## C$_{13}$H$_{13}$N$_3$O$_5$ [P$\bar{1}$]
r2SCAN+rVV10 results
formation energy: -0.19 eV/atom

## CeSc$_3$Ru$_3$ [R3m]
r²SCAN results
electrons per atom (filled shells, Ru 4d): 7.4
band centre from the Fermi level (filled shells, Ru 4d): -2.37 eV

## MgZr$_2$Rh$_4$Zn [R$\bar{3}$m]
r²SCAN results
states at the Fermi level per eV per atom of its element (Zr 4d): 0.31
states at the Fermi level per eV per atom of its element (Rh 4d): 0.15
states at the Fermi level per eV per atom of its element (Zn 3d): 0.004

## C$_{28}$H$_{20}$N$_2$ [P$\bar{1}$]
r2SCAN+rVV10 results
electron effective mass: 3.30 m_e

## Eu$_2$PdH$_4$ [Pnma]
r²SCAN results
hole mass (along a): 4.4 m_e
hole mass (along b): 4.8 m_e
hole mass (along c): 17 m_e

## Rb$_2$RuO$_4$ [Pnma]
r²SCAN results
electron density of states mass: 18 m_e
effective density of conduction states at 300 K: 1.9e+21 per cm³
distance to the next conduction band of its spin: 0.00 eV
hole density of states mass: 20 m_e
effective density of valence states at 300 K: 2.3e+21 per cm³
distance to the next valence band of its spin: 0.00 eV

## BaCuSn4 [Cmcm]
r²SCAN results
nearest neighbours (Cu–Sn): 2.68 Å
nearest neighbours (Sn–Sn): 2.98 Å
nearest neighbours (Ba–Sn): 3.49 Å

## Nb$_4$V$_3$Mo$_4$ [C2/m]
r²SCAN results
resistivity times mean free path along worst axis: 8.49 ×10⁻¹⁶ Ω m²

## C$_2$H$_2$N$_8$O$_3$Pb [C2/c]
r2SCAN+rVV10 results
field gradient Vzz (Pb): 9.47 ×10²¹ V/m²
field gradient's asymmetry (Pb): 0.85
field gradient Vzz (C): 1.43 ×10²¹ V/m²
field gradient's asymmetry (C): 0.46
field gradient Vzz (H): 3.64 ×10²¹ V/m²
field gradient's asymmetry (H): 0.13

## CaGdNi2P2 [P63/mmc]
r²SCAN results
quadrupole coupling size (Gd): 167 MHz
highest NQR line (Gd): 83.4 MHz
field gradient Vzz (Ni): 4.77 ×10²¹ V/m²
field gradient's asymmetry (Ni): 0.00
quadrupole coupling size (Ni): 18.7 MHz
highest NQR line (Ni): 9.34 MHz

## Zr$_4$AgAuC$_2$ [Amm2]
r²SCAN results
plasma frequency: 3.08 eV
rms Fermi velocity: 3.05 ×10⁵ m/s
resistivity times mean free path: 18.4 ×10⁻¹⁶ Ω m²
lowest plasma frequency: 2.64 eV
highest plasma frequency: 3.58 eV
resistivity times mean free path along best axis: 15.6 ×10⁻¹⁶ Ω m²

## Sc$_6$Sn$_2$N [Fm$\bar{3}$m]
r²SCAN results
site moments (Sc): 0.34 μB
site moments (Sn): -0.08 μB
site moments (N): -0.06 μB